{"compound": "4H-SiC", "system": "H interstitial defect next to a Ti-on-Si substitution (H_i–Ti_Si), k-type Si site, M = 1 μB (q = 0), M = 0 μB (q = -1), metastable structure at q = 0", "method": "DD-r2SCAN", "remark": "one charge is never the lowest (negative U); such values missed their lab check", "vertical emission energy if radiative (electron capture at charge 0) [eV]": 2.14, "vertical photoionization energy (electron release from charge -1) [eV]": 3.03, "vertical emission energy if radiative (hole capture at charge -1) [eV]": 0.48, "vertical photoionization energy (hole release from charge 0) [eV]": 1.36}
{"compound": "monoclinic HfO2", "system": "O-site vacancy next to a Si-on-Hf substitution (V_O–Si_Hf), O site surrounded by 3 Hf atoms averaging 2.08 Å away, m_tot(q = +2) = 0 μB, m_tot(q = +1) = 1 μB", "method": "r²SCAN", "remark": "one charge is never the lowest (negative U); the host also self-traps holes; such energies were too low in their lab check", "vertical emission energy if radiative (hole capture at charge +1) [eV]": 2.08}
{"compound": "monoclinic ZrO2", "space_group": "P21/c", "system": "As on O's site, on the O site with 3 Zr neighbours at a mean 2.09 Å, net spin 0 μB at charge +5 and 1 μB at charge +4, in a metastable form at charge +4", "method": "HISS", "remark": "it has rearranged away from the named sites; one charge is never the lowest (negative U); such values missed their lab check", "vertical emission energy if radiative (electron capture at charge +5) [eV]": 1.45, "vertical photoionization energy (electron release from charge +4) [eV]": 3.67}
{"compound": "c-Si", "system": "interstitial Si next to a substitutional As atom (Si_i–As_Si), net spin moment: 0 μB for charge +3, 1 μB for charge +2", "method": "DD-r2SCAN", "remark": "one charge is never the lowest (negative U); the pair isn't bound at some charges; such values missed their lab check", "vertical emission energy if radiative (electron capture at charge +3) [eV]": 0.72, "vertical photoionization energy (hole release from charge +3) [eV]": 0.42}